DFT results

Calculations on SF6/bixbyite-In2O3(111) (clean surface) (non-dissociative adsorption, θ = 0.56 nm⁻²) with r2SCAN+rVV10 yield a shortest nonbonded distance from adsorbate F to surface In of 2.84 Å and a largest change in S-F bond length on adsorption of 0.019 Å.